compound; symmetry; case; theory; result
TiMo; Cmmm; (010) surface, 9.3 Å film; r²SCAN+SOC; density of states N(E) averaged over approximately EF ± 0.2 eV 1.095 states/eV per atom
rhodium silicide (RhSi); P21/c; (001) slab, 10.2 Å thick film; PBEsol; density of states N(E) averaged over approximately EF ± 0.2 eV 0.326 states/eV per atom
Hf3S2Se2Te2; C2/m; ultrathin sheet, 1-layer-thick film; vdW-DF2; density of states N(E) averaged over approximately EF ± 0.2 eV 0.184 states/eV per atom
W; -; (001) film, about 14 Å thick, with Ta for the outermost W; PBEsol; density of states N(E) averaged over approximately EF ± 0.2 eV 0.892 states/eV per atom
niobium phosphide (NbP); P-6m2; -; r2SCAN; "density of states N(E) averaged over approximately EF ± 0.2 eV 0.233 states/eV per atom; average Fermi velocity 3.400 10⁵ m/s"
Sc2Al; P63/mmc; -; PBE; density of states N(E) averaged over approximately EF ± 0.2 eV 1.238 states/eV per atom
PtNiGeSi; P21/m; -; PW91; density of states N(E) averaged over approximately EF ± 0.2 eV 0.343 states/eV per atom
body-centered cubic molybdenum; -; -; PBE; "density of states N(E) averaged over approximately EF ± 0.2 eV 0.624 states/eV per atom; average Fermi velocity 7.852 10⁵ m/s"
VNbC2(11-20); P-6m2; 8.8 Å thick film; RPBE; density of states N(E) averaged over approximately EF ± 0.2 eV 0.639 states/eV per atom
TiNi2AuZn2; P4mm; -; optB88-vdW; density of states N(E) averaged over approximately EF ± 0.2 eV 0.763 states/eV per atom
molybdenum phosphide (MoP); P-6m2; -; WC; "density of states N(E) averaged over approximately EF ± 0.2 eV 0.384 states/eV per atom; average Fermi velocity 6.291 10⁵ m/s"
TiAl4(100); C2/m; 3.6 Å thick film; LDA; density of states N(E) averaged over approximately EF ± 0.2 eV 1.103 states/eV per atom
YNiAl(10-10); P-62m; 18.1 Å thick film; WC; density of states N(E) averaged over approximately EF ± 0.2 eV 0.838 states/eV per atom
LiRhAl2(110); Fm-3m; 10.6 Å thick film; r2SCAN; density of states N(E) averaged over approximately EF ± 0.2 eV 0.396 states/eV per atom
CsCl-type cobalt aluminide; -; -; LDA (VWN); "density of states N(E) averaged over approximately EF ± 0.2 eV 0.432 states/eV per atom; average Fermi velocity 3.239 10⁵ m/s"
rock-salt niobium carbide(001); Fm-3m; 8.9 Å thick film; PBE; density of states N(E) averaged over approximately EF ± 0.2 eV 0.389 states/eV per atom